Simulation summary

Calculations on Co2Fe5 (Fmmm) with MACE-MPA-0 (machine-learned potential) yield a bulk modulus of 218 GPa. With MACE-MPA-0 (machine-learned potential), we obtain for Ga3Mg (Pm-3m) (on the lattice of LuGa3) a bulk modulus of 47 GPa. Calculations on Mg6WTeO12 (R-3) with SevenNet-l3i5 (machine-learned potential) yield a bulk modulus of 123 GPa. Calculations on Sn3Ge3N8 (C2) with PET-OMAD-S (machine-learned potential) yield a bulk modulus of 80 GPa. Calculations on LaGdSi4 (I-4m2) with MACE-MPA-0 (machine-learned potential) yield a bulk modulus of 86 GPa. Calculations on TaSi (Cmmm) with GGA-PBE yield a bulk modulus of 182 GPa. Calculations on In3NPAs (P3m1) with PET-OMAD-S (machine-learned potential) yield a bulk modulus of 71 GPa. Calculations on PdNi3 (R-3m) with MACE-MPA-0 (machine-learned potential) yield a bulk modulus of 201 GPa. Calculations on face-centered cubic Ti with EAM (force field) yield a bulk modulus of 98 GPa. Experimentally, Ti (P63/mmc) has a bulk modulus of 105.1 GPa (300 K). With GGA-PBE, we obtain for AgHgO (F-43m) a bulk modulus of 81 GPa. Calculations on K3SbTe4 (I-43m) with GGA-PBEsol yield a bulk modulus of 13 GPa. Calculations on V2C (Fd-3m) with SevenNet-0 (machine-learned potential) yield a bulk modulus of 212 GPa.